Calculated properties

| Crystal | Space group | Case | Method | Remark | Result |
|---|---|---|---|---|---|
| BaSrPb4As4 | P2/m, monoclinic | - | rVV10 | - | V/N 32.3 A^3/atom |
| Si2Ge3C | Imm2, orthorhombic | - | SevenNet-0 (machine-learned potential) | doubtful: it relaxed to a cell whose proportions differ from the given one's by over 8% | V/N 18.0 A^3/atom |
| Ti2Sn3S7Se3 | P3m1, trigonal | uniaxial strain ∥ [11-20]: +0.75% | r2SCAN+D3(BJ) | doubtful | lowest zone-centre optic mode frequency (negative when imaginary) 14.94 cm-1 |
| MnCuAl2 | P4/mmm, tetragonal | - | HSE06 | - | formation enthalpy -0.18 eV/atom |
| InGaAl4N4P2 | Cm, monoclinic | - | SevenNet-l3i5 (machine-learned potential) | - | V/N 14.4 A^3/atom |
| K2H2S | I4/mmm, tetragonal | - | PET-OMAD-S (machine-learned potential) | - | compression modulus 23 GPa |
| KAgZn3O4 | Cm | +1.6% biaxial strain in the (010) plane | r2SCAN | - | elastic strain energy 3.315 meV per atom; direction-averaged in-plane stress σ_ip (positive for tension) 2.437 GPa |
| Sc2Se | P-3m1, trigonal | - | revTPSS | - | electronic DOS in a window of about ±0.2 eV centered on the Fermi energy 1.203 states/eV per atom; mean magnitude of the group velocity on the Fermi surface 1.919 10⁵ m/s |
| PtPd | Pmmn | - | WC | - | electronic DOS in a window of about ±0.2 eV centered on the Fermi energy 1.975 states/eV per atom; mean magnitude of the group velocity on the Fermi surface 2.669 10⁵ m/s |
| K2CdSnS4 | I-42m, tetragonal | pressurized to 6 GPa | r2SCAN | without LO-TO splitting | maximum zone-center phonon frequency (no LO-TO splitting) 379 cm-1 |
| Ta2RhCo | P4/mmm, tetragonal | - | PBEsol | - | lattice parameter along the a axis 2.808 Å; cell parameter along the c axis 7.362 Å; mass per unit volume 14.98 g/cm^3; ⟨d_NN⟩ 2.676 Å |
| V2MoAu | P4/mmm, tetragonal | in the unit cell of Ti2MoAu | AM05 | - | electronic DOS in a window of about ±0.2 eV centered on the Fermi energy 1.210 states/eV per atom; mean magnitude of the group velocity on the Fermi surface 2.485 10⁵ m/s |
| LuNbO4 | P21/c, monoclinic | - | AM05 | - | calculated band gap E_g 1.98 eV |
| RbSnInBr2Cl4 | C2, monoclinic | - | HISS | doubtful: the cell and its end members may not have kept one structure | mixing energy relative to RbSnInCl6 and RbSnInBr6 in the P312 structure -0.183 meV per atom |
| ZnGeO3 | C2/c | - | r2SCAN | - | static dielectric constant κ 10.6 |
| Al5AsSb4 | Imm2, orthorhombic | - | HSEsol | - | calculated minimum direct energy gap 1.522 eV |